Computed values

RbF(100)/CsF(100) heterointerface
functional: r2SCAN+rVV10 with HSE06 band edges
band offset VBM(RbF) − VBM(CsF): -0.103 eV
band offset CBM(RbF) − CBM(CsF): 0.294 eV